Simulation summary

MgNb₂N₃ (P6₃/mmc) | r2SCAN | shear elastic modulus: 176 GPa | elastic modulus (E): 430 GPa
Ge9Si (I-4) | r2SCAN | heat of formation: 0.0 eV/atom
Hf(TeO3)2 (P21/c) | r2SCAN+rVV10 | density ρ: 7.23 g/cm3 | energy relative to competing phases: 33 meV/atom | cohesive energy: 5.22 eV/atom
Zr2TiB6 (P6/mmm) | r2SCAN | 300 K resistivity of 8-nm-wide square nanowires from r2SCAN, corrected for spin-orbit interaction where applicable: 26.9 uOhm cm | τ_Drude (300 K, r2SCAN, SOC-corrected where applicable): 46.6 fs | phonon-limited resistivity at 77 K from the Ziman formula (r2SCAN, including any spin-orbit correction): 0.26 uOhm cm | ωp (r2SCAN + SOC correction, if any): 4.04 eV | d ln ρe-ph/dT at T = 300 K (r2SCAN, SOC-corrected where applicable): 0.533 % per K | r2SCAN electrical resistivity anisotropy ratio (max/min, including any SOC correction): 1.44
CaBe₂Zn₉ (I4₁/amd), (110)-oriented surface | r2SCAN | workfunction: 3.9 eV
LiAsSeS (Cc) | HSE06 | computed minimum direct band gap: 1.80 eV
Ga3AlSb2As2 (P-4m2), (001) surface | r2SCAN+rVV10 | surface energy σ: 0.9 J m-2
Zn3Zr2TiN6 (Pna21) | r2SCANh | computed minimum direct band gap: 3.95 eV | density ρ: 5.45 g/cm3
ErHgSn (P6₃/mmc) | r2SCAN | r2SCAN electron-phonon resistivity at 300 K in the lowest-resistivity direction: 57.63 uOhm cm | resistivity anisotropy ρ_max/ρ_min (r2SCAN): 1.36 | r2SCAN electron-phonon resistivity at 77 K in the Ziman approximation: 13.77 uOhm cm | temperature coefficient of the phonon-limited resistivity at 300 K in r2SCAN: 0.342 % per K | Drude scattering time τ at 300 K: 28.2 fs | plasma energy ħω_p (r2SCAN): 1.66 eV
3R-Ta₂CS₂ | r2SCAN | energy width ΔE of the transparent range above the lowest plasmon resonance: 0.00 eV | bandwidth of hyperbolic dispersion: 1.13 eV | CIELAB chroma C*ab: 8 | lightness L*: 60 | a* value: -2 | b* (yellowness/blueness): -8
Pd₇Ga₂O₁₀ (C2/m) | r2SCAN | heat of formation: -0.9 eV/atom
Zn4H2SCl4 (P63mc) | HSE06 | magnetization M: 0.0 Bohr magnetons per atom
CoNi₄Zn₂Si₈ (I4̄m2) | r2SCAN | average volume per atom: 13 Å³/atom
K8Sr4Hg4BiSb3As4 (Pm) | HSE06 with spin-orbit coupling | difference between the minimum direct gap and the fundamental gap (HSE06+SOC): 0.00 eV
LaAgRu₄O₁₂ (C2/m), temperature: 300 | Boltzmann equation in the hybrid HSE06 | mean relative phonon linewidth at 300 K (HSE06): 2.0 % | proportion of κ_lat carried by interband phonon tunnelling at 300 K in HSE06: 11 %
ScZr2N3 (P63mc) | isotropic Eliashberg theory in r2SCAN | superconducting transition temperature from isotropic Eliashberg theory: 0.0 K